[r2SCAN] Li₂TeO₄ [R3̄c]: shear modulus = 42 GPa, Young's modulus = 108 GPa
[r2SCAN] SrRh₂Ge₂ [I4/mmm]: energy of formation = -0.85 eV per atom
[r2SCAN+rVV10] Hg₂ZnMnTe₄ [I4̄2m]: energy of formation = -0.34 eV per atom
[r2SCANh] NaBiNiTeO₆ [P2₁]: net moment = 0.00 μB per atom